Computed values

Calculations on the reaction MoCl5 → MoCl4* + Cl* at a full inhibitor layer of methanethiol (bound by MeSH → CH3S* + ½ H2; 6.2 per nm²), less one molecule per cell, on TiN (100), bare (in-plane cell area 1.78 nm²) with r²SCAN+rVV10 (remark: not checked against measurements; the top may be a constrained point on the way into the layer) yield an ETS relative to the separated reactants of -1.51 eV and a change in transition-state energy on inhibition, inhibited minus uninhibited, most favourable site on each surface of 4.12 eV.
With LAK on r²SCAN geometries, we obtain for an In atom (bonded to 5 O; 3.73 Å from the defect) at interstitial H (charge +1; as a hydroxyl; nearest metals Ga at 2.4 Å, In at 2.7 Å, Zn at 2.9 Å, In at 2.9 Å and Zn at 3.2 Å) in InGaZnO4 in a low-density amorphous state at 4.75 g/cm³ (remark: such values missed their lab check, which had only other elements; a learned potential made the glass) a QCC C_Q for In-115 of 228 MHz.
Calculations on the etch step *Ni + *Cl → NiCl(g) (the Ni is an adatom, and takes Cl from the terrace) on NiAl(110) with 1.1 Cl per nm² on the terrace (0.92 nm² slab cell) with r²SCAN+rVV10 yield a Ni-Cl separation at the saddle point (bond formed in the reaction) of 2.98 Å, a r‡(Ni-Cl), shorter of two cleaved bonds of 2.57 Å, a Ni-Cl distance at the transition state, a bond that the reaction breaks, longer of two of 3.28 Å and a lower bound on the imaginary frequency of the transition state of 77 cm^-1.
Calculations on oxygen interstitial (O_i) in amorphous In-Ga oxide with In:Ga = 3:1 (site with a peroxide configuration at q = 0, O–Ga and O–In bonds of 1.95 and 2.22 Å on one O and 1.93 and 2.33 Å on the other, respectively, EF at the CBM, referenced to ½O2) with HISS (remark: a learned potential made the glass; not checked against measurements, and a related check on crystals missed; one site in one model) yield a formation energy in charge state 0 of 0.95 eV and a formation energy in charge state -2 of -0.70 eV.
Calculations on Sc-doped polar orthorhombic HfO2 (Pca2₁) with Sc on 6.25% of cation sites and charge-compensating vacancies on 1.56% of O sites ((001) film, in-plane biaxial strain -2%, a single quasi-random Hf30Sc2O63 configuration) with r²SCAN+rVV10 yield an average transverse effective charge Z*T of Sc of 3.91 e, an average transverse effective charge Z*T of Hf of 5.18 e and an average transverse effective charge Z*T of O of -2.59 e.
Calculations on Sn replacing Mo in α-MoSi2 [I4/mmm] with DFT (PBEsol) (remark: not checked against measurements) yield a relaxation volume ΔV_rel of 12.4 Å³, a formation energy sensitivity to equibiaxial tensile strain in the (001) plane, ∂E_form/∂ε of -364 meV/% and a slope of defect formation energy vs. axial tensile strain, uniaxial stress in the [100] direction of -135 meV/%.
Calculations on the gas-phase oxidative addition Ru(Me-amd)2(CO) + H2 → RuH2(Me-amd)2(CO) (Me-amd: N,N'-dimethylacetamidinate) with ωB97X-D3(BJ) yield a Hirshfeld charge q_Ru in reactant 1 of 0.47 e, a hydrogen-hydrogen internuclear separation in the reacting bond of the second reactant of 0.76 Å and a H-H Mayer bond order (reacting bond, second reactant) of 1.00.
With DFT (r2SCAN), we obtain for O interstitial in 2:3:1 (In:Ga:Zn) amorphous In-Ga-Zn oxide (charge -2, as an oxide ion, with O bonded to In at 2.08 Å, In at 2.12 Å, In at 2.20 Å) (remark: a learned potential made the glass) a highest harmonic vibrational frequency of the defect atoms (host fixed) of 586 cm^-1 and a QTAIM charge of that O atom of -1.26 e.